Simulation summary

rhombohedral Pd2Te3 [No. 148], N_i^{0} defect, 40-atom cell | DFT (r2SCAN) | largest displacement magnitude among host-lattice atoms 0.337 Å
rhombohedral Mg2IrCu3 [No. 166] | DFT-PBEsol | electronic density of states near the Fermi level (within about 0.4 eV) 0.441 states/eV per atom
Ag2HgGeSSe3 [Cm], (010) surface, 12.4 Å film | WC | valence band maximum below the vacuum level 5.58 eV
orthorhombic CsAlH2(100) surface [No. 63], 8.9 Å film | vdW-DF3-opt2 | work function φ 2.79 eV
monoclinic Sc3InGa2N6 [No. 6], C_N defect (next to 3 Ga and 3 Sc), 1 in 12 | DFT (r2SCAN) | computed max. energy gap near E_F 0.869 eV | computed occupied-unoccupied gap 0.000 eV
monoclinic Co2NiPtCu6 [No. 6] | DFT (r2SCAN) | mean bond length at the Ni site for 12-fold coordination 2.567 Å | mean bond length at the Pt site for 12-fold coordination 2.578 Å
Sc2BiS [R-3m], (11-20) surface, 7.6 Å film | HISS | work function φ 3.80 eV
CuAl2-type AgIn2, Cr_In defect, 1 in 16 | r2SCAN+rVV10 | electronic density of states near the Fermi level (within about 0.4 eV) 0.383 states/eV per atom | spin polarization around the Fermi energy 1.51 % | total spin moment m_s of the cell 4.369 Bohr magnetons | maximum spin magnetic moment on a single atom 4.242 Bohr magnetons
hexagonal GeS [No. 186] | rev-vdW-DF2 | formation energy per atom -0.33 eV atom⁻¹; vs experimental value: GeS (Pnma): formation enthalpy = -17 kcal/mol (298 K)
monoclinic BaNbP2O8 [No. 12], O_i^{0} defect, 36-atom cell | rMS-RPBEl | electronic density of states near the Fermi level (within about 0.4 eV) 0.168 states/eV per atom
tetragonal ZrPd14Au [No. 123], C_i^{0} defect, 32-atom cell | DFT-PBEsol | electronic density of states near the Fermi level (within about 0.4 eV) 0.985 states/eV per atom
rhombohedral In2Ga3Al2P7 [No. 160] | DFT (LDA) | computed max. energy gap near E_F 1.012 eV | computed occupied-unoccupied gap 1.012 eV
cubic LiAl3Cu12 [No. 229] | DFT-PBEsol | electronic density of states near the Fermi level (within about 0.4 eV) 0.300 states/eV per atom | mixing enthalpy with respect to Pm-3m LiCu3 and Pm-3m AlCu3 -11.16 meV per atom
hexagonal Ti3Ta3GeSi2 [No. 189] | DFT (r2SCAN) | atomic volume 15.9 A^3/atom
cubic TiCoNiZn(110) surface [No. 216], 8.1 Å film | DFT-PBEsol | work function φ 4.48 eV
pyrite IrO2 | vdW-DF-cx | electronic density of states near the Fermi level (within about 0.4 eV) 0.620 states/eV per atom
tetragonal Sr2PdIn2Sn4 [No. 139] | DFT (r2SCAN) | a-axis length 7.076 Å | unit cell dimension c 9.820 Å
hexagonal Sc3Ru3Ge2Si(10-10) surface [No. 189], 17.9 Å film | vdW-DF2 | work function φ 4.29 eV
rhombohedral Cd4ZnSSe4 [No. 160] | PET-MAD-S 1.6 (machine-learned potential) | K_0 52 GPa
Mg2Mn2TeSe3 [Fmm2] | DFT-PBEsol (remark: not the ground state) | net spin moment 1.25 μB/atom
Pb5S3Se2 [I4/mmm], (110) surface, 6.0 Å film | DFT-PBEsol | γ_surf 0.18 J/m2
monoclinic K2HgSeTe(010) surface [No. 11], 9.1 Å film | r2SCAN+D3(BJ)-ATM | computed smallest direct gap 2.214 eV
tetragonal BeZnTe2 [No. 115] | DFT (r2SCAN) | a-axis length 4.152 Å | unit cell dimension c 5.924 Å
triclinic La6GeP2Te3 [No. 2] | DFT (r2SCAN) | a-axis length 4.423 Å | lattice parameter b 9.036 Å | unit cell dimension c 10.06 Å